Calculated properties

With HISS+SOC, we obtain for the (110) surface of Sc2FeAg [P4/mmm] (6.6 Å film) (remark: doubtful) an electronic DOS in a window of about ±0.2 eV centered on the Fermi energy of 0.562 states/eV per atom.